Calculated properties

* sapphire (Al₂O₃), pair made of a Zn atom occupying an Al lattice site and a Zr atom occupying an Al lattice site (Zn_Al–Zr_Al), ground-state configuration in each charge state: r²SCAN (remark: not checked against measurements) relaxation volume (charge -1, Fermi level at the valence band top) 17.9 Å³, relaxation volume (charge -1, Fermi level at the conduction band bottom) 10.0 Å³